{"formula": "LaEu2Pt3Pb3", "sg": "No. 38", "xc": "r²SCAN", "Pb-6p N(EF) per eV per Pb atom": 0.66}
{"formula": "Ba4Pt2Au5", "sg": "No. 10", "xc": "r²SCAN", "Ba-5d N(EF) per eV per Ba atom": 0.26, "Pt-5d N(EF) per eV per Pt atom": 0.21, "Au-5d N(EF) per eV per Au atom": 0.043}